* Mg3WN4 (space group Pmn21): r2SCAN r.m.s. amplitude of vibration of magnesium parallel to the a axis at 298 K 0.073 Å, root-mean-square displacement of magnesium atoms along b at 298 K 0.073 Å, Mg c-axis RMS displacement at 298 K 0.083 Å, r.m.s. amplitude of vibration of tungsten parallel to the a axis at 298 K 0.054 Å, root-mean-square displacement of tungsten atoms along b at 298 K 0.054 Å, W c-axis RMS displacement at 298 K 0.061 Å
* BaNi<sub>2</sub>(PO<sub>4</sub>)<sub>2</sub> (space group R-3): r2SCAN+U O c-axis RMS displacement at 298 K 0.092 Å, √⟨u_⊥c²⟩ of O at 298 K 0.079 Å
* beta-NaFeO2-type LiInS<sub>2</sub>: r2SCAN r.m.s. amplitude of vibration of lithium parallel to the a axis at 298 K 0.145 Å, root-mean-square displacement of lithium atoms along b at 298 K 0.143 Å, Li c-axis RMS displacement at 298 K 0.148 Å, r.m.s. amplitude of vibration of indium parallel to the a axis at 298 K 0.111 Å, root-mean-square displacement of indium atoms along b at 298 K 0.115 Å, In c-axis RMS displacement at 298 K 0.114 Å
* Fe2TiO4 (space group C2/c): r2SCAN+U r.m.s. amplitude of vibration of iron parallel to the a axis at 298 K 0.092 Å, root-mean-square displacement of iron atoms along b at 298 K 0.079 Å, Fe c-axis RMS displacement at 298 K 0.095 Å, r.m.s. amplitude of vibration of titanium parallel to the a axis at 298 K 0.086 Å, root-mean-square displacement of titanium atoms along b at 298 K 0.075 Å, Ti c-axis RMS displacement at 298 K 0.075 Å
* NiCoFeO<sub>4</sub> (space group Imma): r2SCAN+U r.m.s. amplitude of vibration of iron parallel to the a axis at 298 K 0.061 Å, root-mean-square displacement of iron atoms along b at 298 K 0.062 Å, Fe c-axis RMS displacement at 298 K 0.060 Å, r.m.s. amplitude of vibration of oxygen parallel to the a axis at 298 K 0.067 Å, root-mean-square displacement of oxygen atoms along b at 298 K 0.069 Å, O c-axis RMS displacement at 298 K 0.067 Å
* Ba<sub>2</sub>P<sub>7</sub>Cl (space group P2<sub>1</sub>/m): r2SCAN+rVV10 r.m.s. amplitude of vibration of barium parallel to the a axis at 298 K 0.118 Å, root-mean-square displacement of barium atoms along b at 298 K 0.133 Å, Ba c-axis RMS displacement at 298 K 0.108 Å, r.m.s. amplitude of vibration of phosphorus parallel to the a axis at 298 K 0.118 Å, root-mean-square displacement of phosphorus atoms along b at 298 K 0.125 Å, P c-axis RMS displacement at 298 K 0.115 Å
* YS2 (space group P21/c): r2SCAN r.m.s. amplitude of vibration of yttrium parallel to the a axis at 298 K 0.086 Å, root-mean-square displacement of yttrium atoms along b at 298 K 0.082 Å, Y c-axis RMS displacement at 298 K 0.084 Å, r.m.s. amplitude of vibration of sulfur parallel to the a axis at 298 K 0.084 Å, root-mean-square displacement of sulfur atoms along b at 298 K 0.090 Å, S c-axis RMS displacement at 298 K 0.085 Å
* CdInSbS (space group R3m): r2SCAN+rVV10 Cd c-axis RMS displacement at 298 K 0.132 Å, √⟨u_⊥c²⟩ of Cd at 298 K 0.148 Å, In c-axis RMS displacement at 298 K 0.130 Å, √⟨u_⊥c²⟩ of In at 298 K 0.135 Å, Sb c-axis RMS displacement at 298 K 0.119 Å, √⟨u_⊥c²⟩ of Sb at 298 K 0.129 Å